{"formula": "monoclinic HfO2", "case": "Ru interstitial defect, total spin moment of 0 μB in the 0 charge state and 1 μB in the -1 charge state, with a metastable structure in the -1 charge state", "xc": "HSE06", "remark": "one charge is never the lowest (negative U); the host also self-traps holes; such values missed their lab check", "photoluminescence linewidth at 0 K for recombination of a valence-band hole with the defect in charge state -1 [eV]": 0.42}
{"formula": "beta-N4Si3", "sg": "P63/m", "case": "Sb incorporated on the N sublattice, N sublattice position coordinated by 3 Si atoms, mean separation 1.74 Å, total spin magnetization 1 μB (charge state -1), 0 μB (charge state -2), metastable state of the -2 defect", "xc": "HISS", "remark": "it has rearranged away from the named sites; one charge is never the lowest (negative U); such values missed their lab check", "photoluminescence linewidth at 0 K for recombination of a valence-band hole with the defect in charge state -2 [eV]": 0.80}